* product adduct of the vapor-phase abstraction step Ga(C$_2$H$_5$)$_3$ + O → Ga(C$_2$H$_4$)(C$_2$H$_5$)$_2$ + OH, triplet: PBE0-D3(BJ)//ωB97X-D3(BJ) (remark: not checked against measurements) enthalpy at 298 K relative to the separated reactants -228.4 kJ/mol
* an intermediate of the gas-phase protolysis Mo(NH2)3Cl2 + NH3 → Mo(NH2)4Cl + HCl, doublet, whose only reacting bonds are the old H-N and the new Mo-N, off the path: ωB97M-V//ωB97X-D3(BJ) (remark: not checked against measurements) enthalpy at 298 K relative to the separated reactants 10.1 kJ/mol
* product complex of the gas-phase ligand exchange Ru(CH2CHCH2)2(cod) + Si2H6 → RuH(CH2CHCH2)(cod) + CH2CHCH2SiH2SiH3, singlet; cod: 1,5-cyclooctadiene: PBE0-D3(BJ)//ωB97X-D3(BJ) (remark: not checked against measurements) enthalpy at 298 K relative to the separated reactants -40.0 kJ/mol
* an intermediate of the gas-phase ligand exchange PtH(CH3)(cod) + SiH4 → PtH2(cod) + SiH3CH3, singlet, whose only reacting bonds are the old Pt-C and the new Pt-H; cod: 1,5-cyclooctadiene: r²SCAN-D4//ωB97X-D3(BJ) (remark: not checked against measurements) enthalpy at 298 K relative to the separated reactants -16.9 kJ/mol
* product complex of the gas-phase ligand exchange Zr(N(CH3)2)4 + Al(CH3)3 → Zr(N(CH3)2)3(CH3) + Al(N(CH3)2)(CH3)2, singlet: PBE0-D3(BJ)//ωB97X-D3(BJ) (remark: not checked against measurements) enthalpy at 298 K relative to the separated reactants -146.5 kJ/mol
* an intermediate of the gas-phase ligand exchange ScBr3 + In(CH3)3 → Sc(CH3)Br2 + In(CH3)2Br, singlet, with both the old and the new bonds: PBE0-D3(BJ)//ωB97X-D3(BJ) (remark: not checked against measurements) enthalpy at 298 K relative to the separated reactants -135.5 kJ/mol
* reactant complex of the gas-phase abstraction Ru(C2H5)Cp(CO)2 + F → Ru(C2H4)Cp(CO)2 + HF, doublet: ωB97M-V//ωB97X-D3(BJ) (remark: not checked against measurements) enthalpy at 298 K relative to the separated reactants -158.7 kJ/mol
* reactant complex of the gas-phase reaction Ti(N(CH3)2)4 + SiH3NHSiH3 → Ti(N(SiH3)2)(N(CH3)2)3 + HN(CH3)2, singlet; second reactant: a molecular model of an imide bridge; surface modeled: silicon nitride: r²SCAN-D4//ωB97X-D3(BJ) (remark: not checked against measurements) enthalpy at 298 K relative to the separated reactants -29.1 kJ/mol